Relaxed structures from a DFT study of interstitial H near the interface of SiO2 on the polar faces of 4H-SiC (model 3)

They can include metastable forms and reference structures, such as a clean host or a free molecule. Learned potentials proposed many of the starting structures, and made any amorphous part.

A periodic cell (C91H9O62Si119, charge -1), relaxed in r2SCAN:
281
Lattice="11.0972 0 0 -0.4268 11.089 0 -0.2774 0.1456 26.3739" pbc="T T T"
C 4.108 4.471 0.62
C 3.262 7.448 0.614
C 0.034 0.057 0.725
C 8.043 0.793 0.701
C 5.021 1.521 0.731
C 10.127 3.013 0.742
C 7.126 3.764 0.693
C 6.291 6.723 0.746
C 1.958 2.183 0.781
C 1.147 5.213 0.755
C 9.284 5.969 0.788
C 0.321 8.17 0.773
C 8.456 8.99 0.774
C 5.466 9.682 0.813
C 2.417 10.408 0.861
Si 9.766 1.262 1.287
Si 6.732 2.017 1.317
Si 3.717 2.735 1.265
Si 8.84 4.244 1.322
Si 5.838 4.993 1.297
Si 2.861 5.727 1.281
Si 8.003 7.215 1.319
Si 5.019 8.01 1.286
Si 4.212 10.857 1.308
Si 0.721 3.494 1.35
Si -0.116 6.455 1.359
Si 2.025 8.65 1.36
Si 10.194 9.445 1.352
Si 7.095 10.172 1.359
Si 1.621 0.529 1.625
C 9.727 1.277 3.212
C 6.719 2.019 3.212
C 3.712 2.757 3.191
C 0.738 3.498 3.244
C 8.846 4.237 3.22
C 5.848 4.98 3.196
C 2.875 5.72 3.193
C -0.107 6.459 3.248
C 8.002 7.218 3.218
C 4.995 7.925 3.219
C 4.14 10.903 3.247
C 2.029 8.661 3.257
C 10.156 9.423 3.252
C 7.17 10.169 3.264
C 1.599 0.541 3.417
Si 8.43 2.506 3.836
Si 5.43 3.253 3.822
Si 2.451 3.998 3.838
Si 7.564 5.479 3.828
Si 4.576 6.218 3.836
Si 6.707 8.439 3.84
Si 6.288 0.289 3.852
Si 3.331 1.043 3.906
Si 0.302 1.79 3.911
Si 10.555 4.737 3.859
Si 1.603 6.942 3.866
Si 9.71 7.698 3.86
Si 3.738 9.169 3.86
Si 0.751 9.879 3.927
Si 8.866 10.649 3.869
C 8.431 2.511 5.742
C 5.435 3.254 5.729
C 2.453 3.999 5.746
C 7.569 5.475 5.734
C 4.578 6.209 5.742
C 6.715 8.425 5.748
C 6.294 0.294 5.756
C 3.314 1.048 5.795
C 0.313 1.788 5.795
C 10.564 4.739 5.759
C 1.604 6.948 5.767
C 9.711 7.695 5.764
C 3.73 9.169 5.767
C 0.751 9.897 5.813
C 8.869 10.647 5.772
Si 1.601 0.55 6.407
Si 9.707 1.282 6.385
Si 6.717 2.019 6.352
Si 3.733 2.773 6.376
Si 0.75 3.513 6.387
Si 8.855 4.243 6.355
Si 5.858 4.981 6.351
Si 2.881 5.719 6.378
Si -0.104 6.466 6.383
Si 7.999 7.2 6.362
Si 5.007 7.933 6.369
Si 2.034 8.668 6.406
Si 10.137 9.414 6.408
Si 7.152 10.147 6.367
Si 4.163 10.892 6.384
C 6.716 2.019 8.242
C 8.866 4.247 8.244
C 5.859 4.984 8.245
C 1.598 0.551 8.306
C 9.711 1.28 8.266
C 3.729 2.773 8.262
C 0.755 3.513 8.282
C 2.877 5.723 8.275
C -0.096 6.474 8.282
C 8.01 7.2 8.255
C 5.006 7.932 8.267
C 2.029 8.674 8.303
C 10.141 9.416 8.306
C 7.153 10.139 8.264
C 4.157 10.891 8.273
Si 7.151 3.752 8.84
Si 10.983 0.055 8.931
Si 8.003 0.781 8.864
Si 4.999 1.536 8.875
Si 2.035 2.281 8.921
Si 10.141 3.002 8.878
Si 4.149 4.49 8.892
Si 1.175 5.239 8.915
Si 9.294 5.978 8.882
Si 6.304 6.712 8.87
Si 3.302 7.438 8.923
Si 0.325 8.194 8.944
Si 8.438 8.913 8.918
Si 5.44 9.656 8.885
Si 2.453 10.401 8.919
C 7.998 0.77 10.741
C 7.158 3.756 10.708
C 10.978 0.064 10.846
C 4.991 1.537 10.764
C 2.04 2.289 10.834
C 10.144 2.993 10.762
C 4.142 4.491 10.79
C 1.171 5.242 10.819
C 9.314 5.983 10.773
C 6.314 6.715 10.754
C 3.295 7.434 10.838
C 8.451 8.904 10.836
C 5.438 9.651 10.774
C 2.452 10.407 10.819
C 0.334 8.208 10.869
Si 6.718 2.023 11.289
Si 8.876 4.247 11.317
Si 5.871 4.987 11.313
Si 1.602 0.56 11.441
Si 9.662 1.292 11.428
Si 0.735 3.517 11.416
Si 8.02 7.16 11.439
Si 5.02 7.922 11.393
Si 7.15 10.138 11.386
Si 4.169 10.893 11.395
Si 3.756 2.781 11.47
Si 2.867 5.704 11.478
Si -0.09 6.479 11.467
Si 2.047 8.698 11.495
Si 10.147 9.435 11.51
C 6.714 2.005 13.101
C 8.904 4.259 13.142
C 5.854 4.993 13.132
C 1.604 0.594 13.326
C 0.707 3.523 13.3
C 5.026 7.891 13.27
C 7.139 10.114 13.261
C 4.193 10.892 13.283
C 9.611 1.301 13.357
C 2.862 5.683 13.444
C -0.063 6.492 13.392
C 8.026 7.115 13.371
C 2.081 8.728 13.435
C 3.789 2.788 13.457
C 10.157 9.459 13.469
Si 6.329 0.34 13.777
Si 0.236 1.799 13.846
Si 6.739 8.359 13.847
Si 3.359 1.03 13.92
Si 8.282 2.659 13.868
Si 5.645 3.307 13.898
Si 10.512 4.764 13.893
Si 7.534 5.271 13.89
Si 4.63 6.15 13.864
Si 2.386 3.921 14.048
Si 1.649 7.003 14.042
Si 9.715 7.688 14.019
Si 3.855 9.172 13.968
Si 8.785 10.654 13.984
Si 0.802 9.997 14.063
C 7.162 3.735 15.118
O 6.482 0.559 15.395
O 3.415 0.847 15.545
O 0.086 1.871 15.461
O 10.213 4.831 15.528
O 4.85 5.967 15.476
H 9.703 7.663 15.503
O 6.704 8.262 15.475
O 4.232 9.171 15.602
O 8.486 10.626 15.618
O 2.048 3.642 15.686
O 1.773 7.207 15.683
O 0.994 10.249 15.711
H 7.172 3.729 16.203
Si 7.158 11.094 16.441
Si 1.011 2.65 16.527
Si 5.554 8.77 16.497
Si 2.384 0.168 16.588
Si 10.519 4.883 17.112
Si 4.71 6.072 17.071
Si 1.867 6.761 17.236
O 1.699 1.446 17.342
O 6.325 9.967 17.284
O 8.059 1.198 17.401
O 0.002 3.427 17.525
O 0.599 5.868 17.51
O 3.18 5.876 17.495
O 5.199 7.561 17.508
O 5.523 4.89 17.779
O 2.701 10.511 17.793
O 9.336 5.49 18.037
O 1.835 7.852 18.426
O 7.124 3.217 18.846
Si 7.723 1.722 18.871
Si 5.777 4.062 19.137
O 10.528 7.642 19.45
Si 2.569 10.515 19.406
O 6.609 0.758 19.545
O 4.541 3.097 19.545
Si 9.629 6.274 19.456
Si 0.933 8.206 19.741
O 9.08 1.685 19.751
O 1.15 9.822 19.843
O 3.817 9.581 19.866
O 3.06 0.926 20.026
O 8.167 6.696 19.967
O 6.048 5.101 20.334
O 10.395 5.197 20.401
O 5.802 7.716 20.397
Si 3.893 2.147 20.705
Si 6.775 6.48 20.748
Si 4.815 8.88 20.925
Si 6.365 0.577 21.14
O 1.424 7.613 21.176
Si 9.104 1.717 21.369
O 5.798 10.082 21.415
O 5.075 1.447 21.568
O 2.999 3.055 21.696
O 7.647 1.214 21.895
O 9.422 3.21 21.857
Si 10.367 4.516 21.868
O 10.191 0.708 21.985
O 3.873 8.169 22.036
O 2.876 5.692 22.075
O 7.123 6.331 22.314
Si 2.545 7.27 22.309
O 0.744 4.157 22.396
Si 2.352 4.244 22.591
O 9.656 5.554 22.868
O 8.917 9.644 23.219
H 4.381 10.511 23.185
Si 8.225 6.009 23.443
Si 9.599 11.09 23.43
O 6.423 8.825 23.847
O 2.087 7.551 23.864
O -0.022 11.096 24.079
O 2.724 4.128 24.173
Si 5.202 9.879 24.208
O 8.543 7.329 24.285
Si 7.981 8.822 24.266
O 9.109 0.812 24.47
O 7.678 4.971 24.515
O 5.263 3.976 24.643
O 7.326 2.465 24.69
O 6.044 11.175 24.697
O 4.101 6.299 24.766
O 4.068 8.94 24.851
Si 3.921 4.726 25.125
Si 3.213 7.629 25.11
Si 7.682 0.992 25.232
Si 6.769 3.851 25.222
Si 0.864 0.42 25.565
O 1.384 1.995 25.723
O 8.268 9.451 25.719
O 1.776 10.57 25.796
H 4.747 1.627 26.007
H 9.887 3.176 26.017
H 0.825 5.346 26.03
H 6.025 6.886 26.023
H 0.057 8.309 26.047
H 9.042 6.128 26.072

A periodic cell (C91H9O62Si119, charge -1), relaxed in r2SCAN:
281
Lattice="11.0972 0 0 -0.4268 11.089 0 -0.2774 0.1456 26.3739" pbc="T T T"
C 4.119 4.503 0.59
C 3.265 7.494 0.575
C 0.033 0.058 0.746
C 8.027 0.793 0.669
C 5.024 1.531 0.694
C 1.953 2.189 0.749
C 10.124 3.017 0.728
C 7.134 3.771 0.676
C 1.147 5.226 0.74
C 5.503 9.651 0.672
C 9.292 5.972 0.796
C 6.306 6.714 0.755
C 0.326 8.178 0.789
C 8.504 8.988 0.819
C 2.408 10.417 0.839
Si 3.711 2.76 1.224
Si 2.862 5.747 1.25
Si 9.765 1.267 1.27
Si 6.734 2.033 1.303
Si 0.721 3.503 1.332
Si 8.844 4.247 1.322
Si 5.843 4.986 1.295
Si 8.022 7.209 1.34
Si 5.002 7.947 1.289
Si 4.184 10.889 1.275
Si -0.11 6.461 1.365
Si 2.024 8.662 1.367
Si 10.223 9.452 1.403
Si 7.167 10.189 1.365
Si 1.618 0.549 1.616
C 9.724 1.279 3.199
C 6.721 2.025 3.196
C 3.717 2.765 3.159
C 0.741 3.502 3.228
C 8.85 4.239 3.217
C 5.853 4.983 3.19
C 2.879 5.734 3.171
C 8.01 7.22 3.228
C 5.003 7.944 3.192
C 7.159 10.166 3.239
C 4.163 10.891 3.195
C -0.102 6.462 3.251
C 2.034 8.669 3.258
C 10.172 9.428 3.283
C 1.609 0.546 3.408
Si 6.295 0.301 3.846
Si 8.434 2.511 3.836
Si 5.431 3.259 3.816
Si 2.454 4.005 3.824
Si 7.57 5.478 3.836
Si 4.577 6.218 3.827
Si 6.716 8.435 3.846
Si 3.339 1.051 3.882
Si 0.306 1.796 3.906
Si 10.56 4.739 3.861
Si 1.606 6.947 3.869
Si 9.72 7.699 3.879
Si 3.737 9.171 3.858
Si 0.762 9.889 3.944
Si 8.874 10.655 3.872
C 6.295 0.295 5.742
C 8.432 2.512 5.737
C 5.437 3.257 5.719
C 2.458 4.001 5.732
C 7.572 5.476 5.734
C 4.581 6.218 5.728
C 6.716 8.428 5.742
C 3.324 1.046 5.771
C 0.316 1.788 5.787
C 10.568 4.74 5.756
C 1.607 6.951 5.765
C 9.715 7.696 5.771
C 3.735 9.174 5.757
C 0.756 9.902 5.819
C 8.864 10.648 5.766
Si 1.607 0.554 6.41
Si 9.708 1.284 6.388
Si 6.718 2.023 6.354
Si 3.736 2.774 6.372
Si 0.754 3.514 6.39
Si 8.858 4.244 6.361
Si 5.86 4.985 6.352
Si 2.883 5.721 6.38
Si -0.1 6.465 6.394
Si 8.002 7.201 6.372
Si 5.009 7.936 6.375
Si 2.036 8.67 6.415
Si 10.139 9.415 6.418
Si 7.151 10.149 6.375
Si 4.166 10.895 6.388
C 6.715 2.018 8.235
C 8.866 4.248 8.242
C 5.857 4.984 8.239
C 1.601 0.553 8.304
C 9.712 1.278 8.263
C 3.728 2.771 8.255
C 0.758 3.512 8.279
C 2.879 5.723 8.271
C -0.095 6.474 8.284
C 8.008 7.202 8.257
C 5.005 7.932 8.265
C 2.031 8.674 8.305
C 10.14 9.418 8.309
C 7.151 10.139 8.262
C 4.157 10.89 8.27
Si 7.15 3.752 8.842
Si 10.986 0.056 8.943
Si 8.002 0.781 8.87
Si 4.997 1.535 8.882
Si 2.036 2.28 8.931
Si 10.142 3.002 8.883
Si 4.147 4.486 8.899
Si 1.176 5.238 8.923
Si 9.294 5.979 8.891
Si 6.303 6.711 8.879
Si 3.302 7.437 8.934
Si 8.438 8.914 8.932
Si 5.439 9.657 8.896
Si 2.453 10.401 8.931
Si 0.325 8.195 8.958
C 7.995 0.768 10.739
C 7.154 3.753 10.702
C 4.987 1.533 10.765
C 2.038 2.284 10.839
C 10.141 2.991 10.758
C 4.138 4.484 10.792
C 1.17 5.24 10.821
C 9.31 5.983 10.776
C 6.31 6.713 10.756
C 3.292 7.431 10.843
C 8.449 8.904 10.845
C 5.435 9.65 10.779
C 2.449 10.404 10.824
C 10.979 0.063 10.852
C 0.33 8.208 10.877
Si 6.714 2.02 11.294
Si 8.872 4.245 11.319
Si 5.867 4.982 11.319
Si 9.659 1.291 11.436
Si 0.732 3.514 11.425
Si 5.016 7.92 11.407
Si 7.147 10.137 11.403
Si 4.163 10.892 11.413
Si 1.602 0.556 11.467
Si 3.753 2.773 11.493
Si 2.866 5.698 11.493
Si -0.092 6.477 11.481
Si 8.015 7.159 11.455
Si 2.043 8.696 11.515
Si 10.145 9.437 11.537
C 6.708 2.001 13.101
C 8.896 4.256 13.137
C 5.85 4.986 13.131
C 1.601 0.587 13.347
C 0.7 3.517 13.298
C 5.022 7.888 13.276
C 7.134 10.114 13.273
C 4.183 10.889 13.293
C 9.603 1.3 13.351
C 2.862 5.673 13.448
C -0.068 6.487 13.397
C 8.018 7.114 13.383
C 2.075 8.722 13.445
C 3.784 2.774 13.477
C 10.151 9.462 13.497
Si 6.317 0.338 13.789
Si 0.229 1.792 13.853
Si 8.277 2.655 13.868
Si 5.64 3.302 13.906
Si 10.504 4.757 13.899
Si 7.529 5.265 13.895
Si 4.631 6.145 13.875
Si 6.73 8.36 13.87
Si 3.35 1.015 13.982
Si 9.711 7.685 14.036
Si 3.847 9.168 13.985
Si 8.774 10.664 14.012
Si 2.376 3.908 14.065
Si 1.65 6.994 14.057
Si 0.808 9.996 14.12
C 7.16 3.729 15.118
O 6.453 0.577 15.398
O 0.045 1.869 15.454
O 10.178 4.817 15.519
O 4.887 5.961 15.476
H 9.699 7.648 15.518
O 6.686 8.282 15.493
O 3.412 0.804 15.593
O 4.219 9.168 15.608
O 8.456 10.69 15.641
O 2.019 3.618 15.684
O 1.786 7.177 15.685
O 1.022 10.226 15.75
H 7.168 3.726 16.203
Si 0.986 2.613 16.536
Si 5.53 8.785 16.528
Si 7.116 11.13 16.471
Si 2.42 0.116 16.717
Si 10.498 4.851 17.107
Si 4.736 6.069 17.078
Si 1.884 6.705 17.241
O 1.667 1.428 17.341
O 6.307 9.983 17.296
O 7.938 1.242 17.455
O -0.045 3.39 17.514
O 0.607 5.807 17.469
O 3.205 5.812 17.456
O 5.189 7.563 17.519
O 5.616 4.94 17.793
O 2.691 10.514 17.944
O 9.316 5.461 18.031
O 1.86 7.763 18.436
Si 7.626 1.706 18.955
O 7.08 3.223 19.008
Si 5.781 4.168 19.204
O 10.513 7.593 19.371
Si 9.646 6.23 19.451
O 4.489 3.307 19.59
O 1.003 9.831 19.648
O 6.555 0.71 19.654
Si 0.888 8.242 19.66
O 3.961 9.511 19.706
Si 2.57 10.534 19.709
O 3.093 1.137 19.796
O 9.013 1.645 19.791
O 8.225 6.652 20.063
O 10.441 5.126 20.357
O 6.023 5.253 20.371
O 5.972 7.913 20.55
Si 3.837 2.253 20.653
Si 6.813 6.581 20.828
Si 4.78 8.952 20.96
O 1.338 7.685 21.142
H 2.547 10.461 21.241
Si 6.243 0.63 21.256
Si 9.029 1.705 21.399
O 5.015 1.613 21.586
O 2.936 3.111 21.698
O 5.535 10.199 21.72
Si 10.366 4.48 21.833
O 9.39 3.196 21.878
O 10.107 0.67 22.008
O 7.576 1.243 21.972
O 3.845 8.114 21.993
O 2.743 5.74 22.085
Si 2.461 7.334 22.245
O 7.131 6.392 22.415
O 0.693 4.112 22.473
Si 2.3 4.275 22.594
O 9.682 5.585 22.78
O 8.737 9.636 23.265
Si 8.295 5.999 23.446
Si 9.494 11.062 23.438
O 2.019 7.641 23.829
O -0.137 11.021 24.118
O 2.733 4.195 24.182
O 8.687 7.278 24.343
Si 8.065 8.738 24.428
O 9.029 0.837 24.47
O 7.833 4.893 24.512
O 6.459 8.612 24.54
O 5.312 4.187 24.604
O 7.123 2.431 24.672
O 3.962 9.13 24.682
O 5.965 11.104 24.666
O 4.074 6.427 24.755
Si 3.158 7.753 25.018
Si 3.924 4.841 25.084
Si 7.591 0.995 25.185
Si 6.779 3.892 25.192
Si 5.388 9.677 25.183
Si 0.818 0.397 25.557
O 1.356 1.972 25.704
O 8.543 9.447 25.797
O 1.74 10.553 25.789
H 4.757 1.659 25.968
H 9.878 3.188 26.004
H 0.813 5.364 26.014
H 6.047 6.859 26.034
H 9.049 6.131 26.082
H 0.047 8.334 26.065

A periodic cell (C91H9O62Si119, charge +1), relaxed in r2SCAN:
281
Lattice="11.0972 0 0 -0.4268 11.089 0 -0.2774 0.1456 26.3739" pbc="T T T"
C 4.115 4.504 0.59
C 3.268 7.497 0.62
C 0.025 0.053 0.741
C 8.022 0.799 0.661
C 5.021 1.533 0.684
C 1.95 2.184 0.736
C 10.121 3.018 0.716
C 7.13 3.775 0.665
C 1.147 5.227 0.735
C 6.3 6.716 0.745
C 5.503 9.653 0.668
C 9.29 5.973 0.782
C 0.325 8.176 0.794
C 8.5 8.99 0.808
C 2.404 10.408 0.823
Si 3.706 2.752 1.228
Si 9.761 1.271 1.271
Si 6.729 2.037 1.303
Si 0.717 3.499 1.326
Si 8.844 4.248 1.318
Si 5.846 4.986 1.299
Si 2.854 5.731 1.274
Si 8.023 7.21 1.337
Si 5.026 7.956 1.32
Si 4.179 10.894 1.273
Si -0.116 6.457 1.37
Si 2.011 8.673 1.396
Si 10.215 9.45 1.41
Si 7.171 10.196 1.367
Si 1.614 0.549 1.611
C 9.723 1.279 3.19
C 6.72 2.027 3.188
C 3.715 2.765 3.152
C 0.741 3.5 3.216
C 8.849 4.24 3.207
C 5.852 4.984 3.183
C 2.878 5.733 3.172
C -0.104 6.461 3.246
C 8.009 7.22 3.219
C 5.005 7.946 3.198
C 7.158 10.168 3.232
C 4.16 10.891 3.184
C 2.031 8.669 3.264
C 10.168 9.428 3.279
C 1.608 0.544 3.398
Si 6.294 0.303 3.843
Si 8.433 2.512 3.833
Si 5.431 3.259 3.815
Si 2.451 4 3.826
Si 7.571 5.478 3.834
Si 4.579 6.216 3.832
Si 3.337 1.051 3.88
Si 0.305 1.795 3.901
Si 10.559 4.736 3.858
Si 1.602 6.944 3.874
Si 9.719 7.697 3.879
Si 6.722 8.437 3.85
Si 3.737 9.175 3.863
Si 0.758 9.89 3.948
Si 8.872 10.657 3.872
C 6.296 0.296 5.733
C 8.432 2.513 5.728
C 5.438 3.258 5.712
C 2.458 4.001 5.725
C 10.568 4.739 5.748
C 7.574 5.477 5.727
C 4.583 6.218 5.723
C 6.718 8.429 5.738
C 3.325 1.046 5.763
C 0.317 1.788 5.778
C 1.607 6.951 5.76
C 9.715 7.695 5.765
C 3.736 9.175 5.752
C 0.756 9.902 5.814
C 8.864 10.649 5.76
Si 6.72 2.023 6.349
Si 5.863 4.984 6.349
Si 1.607 0.555 6.405
Si 9.709 1.286 6.383
Si 3.738 2.774 6.368
Si 0.754 3.514 6.385
Si 8.86 4.244 6.356
Si 2.884 5.721 6.376
Si -0.1 6.464 6.39
Si 8.004 7.201 6.369
Si 5.011 7.937 6.372
Si 2.037 8.67 6.412
Si 10.138 9.416 6.414
Si 7.152 10.151 6.371
Si 4.168 10.896 6.383
C 6.719 2.018 8.229
C 3.732 2.772 8.247
C 8.869 4.247 8.236
C 5.861 4.985 8.232
C 8.011 7.202 8.25
C 1.603 0.554 8.295
C 9.714 1.28 8.257
C 0.759 3.513 8.271
C 2.881 5.723 8.263
C -0.093 6.474 8.277
C 5.008 7.933 8.257
C 2.033 8.674 8.297
C 10.142 9.419 8.301
C 7.154 10.14 8.256
C 4.16 10.892 8.262
Si 7.154 3.752 8.837
Si 10.987 0.057 8.933
Si 8.006 0.782 8.865
Si 5.002 1.536 8.873
Si 2.039 2.282 8.92
Si 10.144 3.003 8.877
Si 4.151 4.488 8.888
Si 1.178 5.238 8.914
Si 9.296 5.978 8.883
Si 6.306 6.711 8.87
Si 3.305 7.438 8.923
Si 0.327 8.195 8.947
Si 8.44 8.915 8.923
Si 5.443 9.657 8.886
Si 2.456 10.402 8.918
C 8.001 0.769 10.736
C 7.159 3.754 10.7
C 6.315 6.714 10.748
C 10.981 0.064 10.842
C 4.993 1.534 10.756
C 2.043 2.288 10.827
C 10.146 2.992 10.755
C 4.145 4.489 10.78
C 1.173 5.24 10.812
C 9.314 5.982 10.767
C 3.297 7.432 10.832
C 8.453 8.905 10.835
C 5.441 9.649 10.77
C 2.453 10.406 10.811
C 0.334 8.209 10.866
Si 6.72 2.021 11.288
Si 8.877 4.246 11.315
Si 5.873 4.984 11.311
Si 1.604 0.559 11.442
Si 9.665 1.292 11.431
Si 0.738 3.515 11.415
Si 8.021 7.159 11.44
Si 5.021 7.919 11.394
Si 7.152 10.138 11.392
Si 4.17 10.89 11.393
Si 3.759 2.779 11.469
Si 2.87 5.7 11.474
Si -0.09 6.478 11.464
Si 2.048 8.697 11.493
Si 10.147 9.437 11.518
C 6.715 2 13.098
C 8.905 4.257 13.138
C 5.856 4.99 13.128
C 1.606 0.59 13.326
C 0.709 3.519 13.296
C 5.027 7.886 13.268
C 7.139 10.113 13.267
C 4.19 10.885 13.277
C 9.613 1.302 13.358
C 3.792 2.785 13.448
C 2.865 5.678 13.433
C -0.065 6.489 13.383
C 8.026 7.114 13.369
C 2.08 8.723 13.43
C 10.154 9.463 13.484
Si 6.322 0.336 13.776
Si 0.24 1.796 13.847
Si 6.739 8.356 13.85
Si 3.362 1.028 13.916
Si 8.283 2.656 13.865
Si 5.647 3.303 13.895
Si 10.515 4.761 13.887
Si 7.536 5.269 13.887
Si 4.631 6.144 13.863
Si 2.389 3.916 14.044
Si 1.649 6.994 14.026
Si 9.715 7.685 14.021
Si 3.853 9.164 13.966
Si 8.777 10.664 14.004
Si 0.807 9.994 14.07
C 7.163 3.732 15.115
O 6.441 0.555 15.395
O 3.429 0.854 15.541
O 0.1 1.861 15.463
O 10.222 4.828 15.523
O 4.844 5.949 15.478
H 9.704 7.65 15.504
O 6.7 8.257 15.478
O 4.218 9.146 15.603
O 8.456 10.679 15.641
O 2.054 3.64 15.683
O 1.772 7.177 15.667
O 1.023 10.24 15.72
H 7.171 3.726 16.201
Si 1.024 2.643 16.526
Si 5.543 8.751 16.498
Si 7.106 11.102 16.455
Si 2.409 0.169 16.588
Si 10.523 4.873 17.104
Si 4.713 6.051 17.072
Si 1.869 6.74 17.214
O 1.716 1.441 17.348
O 6.293 9.955 17.291
O 7.909 1.202 17.467
O 0.015 3.424 17.524
O 0.588 5.874 17.527
O 3.181 5.865 17.509
O 5.204 7.538 17.518
O 5.527 4.868 17.793
O 2.751 10.529 17.802
O 9.326 5.475 18.029
O 1.836 7.868 18.383
Si 7.613 1.67 18.958
O 7.058 3.187 19.024
Si 5.741 4.105 19.195
Si 9.645 6.257 19.436
O 10.51 7.653 19.419
Si 2.603 10.529 19.406
O 4.484 3.17 19.614
O 6.537 0.69 19.697
Si 0.906 8.24 19.654
O 9.006 1.604 19.787
O 1.167 9.839 19.821
O 3.834 9.59 19.925
O 8.204 6.653 20.032
O 3.095 0.924 20.064
O 5.974 5.223 20.344
O 10.467 5.18 20.352
O 5.921 7.875 20.519
Si 3.869 2.177 20.742
Si 6.794 6.538 20.793
Si 4.823 8.944 21.021
O 1.387 7.635 21.122
Si 6.292 0.618 21.307
Si 9.059 1.705 21.39
O 5.038 1.56 21.684
O 2.92 3.046 21.72
O 9.398 3.213 21.825
Si 10.364 4.5 21.811
O 5.586 10.172 21.759
O 10.141 0.689 22.023
O 7.617 1.239 21.997
O 3.863 8.11 22.049
O 2.771 5.683 22.159
Si 2.531 7.252 22.162
O 7.114 6.363 22.378
O 0.689 4.117 22.46
Si 2.286 4.195 22.637
O 9.682 5.601 22.761
O 8.701 9.66 23.249
Si 8.282 5.993 23.424
Si 9.475 11.074 23.449
O 1.959 7.746 23.81
H 1.396 8.541 23.786
O -0.15 10.956 24.122
O 2.728 4.106 24.204
O 8.667 7.289 24.296
Si 8.039 8.745 24.414
O 9.027 0.873 24.467
O 7.845 4.877 24.483
O 6.43 8.604 24.515
O 5.318 4.278 24.588
O 5.972 11.099 24.648
O 7.065 2.432 24.657
O 3.881 6.403 24.675
O 3.956 9.122 24.68
Si 3.896 4.811 25.106
Si 7.58 1.014 25.187
Si 6.772 3.904 25.188
Si 3.21 7.774 25.161
Si 5.399 9.687 25.197
Si 0.801 0.372 25.567
O 1.368 1.936 25.688
O 8.522 9.446 25.779
O 1.719 10.5 25.767
H 4.752 1.661 25.959
H 9.874 3.187 25.991
H 0.812 5.363 26.009
H 6.048 6.864 26.023
H 9.053 6.13 26.068
H 0.028 8.336 26.071
